Calculated properties

Interstitial Y in Y3AlO6 (space group Cmc21) was studied in r2SCAN with HSE06 band edges, where its ε(+3/+2) − Ev equals 4.37 eV, its Ec − ε(+3/+2) equals 1.71 eV, its ε(+2/+1) − Ev equals 4.76 eV, its Ec − ε(+2/+1) equals 1.31 eV, its ε(+1/0) − Ev equals 5.12 eV and its Ec − ε(+1/0) equals 0.95 eV.
H at an interstitial site (Hᵢ) in Zn₃CdSe₄ (space group P4̄3m) was studied in DD-RSH-CAM, where its ε(+1/−1) − Ev equals 2.08 eV and its Ec − ε(+1/−1) equals 0.63 eV.
Within HSE06, a pair made of O-site F and Hf-site Zr (F_O–Zr_Hf) in HfO₂ (space group Pca2₁) is found to have an ε(+1/0) − Ev of 5.32 eV and an Ec − ε(+1/0) of 0.77 eV.
Within r2SCAN+rVV10 with HSE06 band edges, a Cd-on-Cu antisite (Cd_Cu) in stannite-type CdCu₂GeTe₄ is found to have an ε(+1/0) − Ev of 0.67 eV and an Ec − ε(+1/0) of 0.02 eV.
Within DD-RSH-CAM, a N monovacancy (V_N) in NbMg₂LaN₄ (space group Pmn2₁) (4b site (0.22, 0.66, 0.61)) (remark: further charges may be stable) is found to have an ε(+3/+2) − Ev of 0.20 eV, an Ec − ε(+3/+2) of 3.76 eV, an ε(+2/+1) − Ev of 1.22 eV, an Ec − ε(+2/+1) of 2.74 eV, an ε(+1/0) − Ev of 3.22 eV and an Ec − ε(+1/0) of 0.74 eV.
Cr on Ag's site in Ag2SiO3 (space group P212121) (site 4a at 0.1 0.13 0.62) was studied in DD-RSH-CAM (remark: further charges may be stable), where its ε(+2/+1) − Ev equals 1.50 eV and its Ec − ε(+2/+1) equals 1.65 eV.
Within HSE06, Ge-site P (P_Ge) in BaSi2-type BaGe₂ (Wyckoff position 4c at (0.2, 0.25, 0.46)) (remark: further charges may be stable) is found to have an ε(+1/−1) − Ev of 0.95 eV and an Ec − ε(+1/−1) of 0.04 eV.
Ta vacancy in ZnTa2O6 (space group P42/mnm) was studied in r2SCAN with HSE06 band edges, where its ε(0/−5) − Ev equals 1.53 eV and its Ec − ε(0/−5) equals 2.94 eV.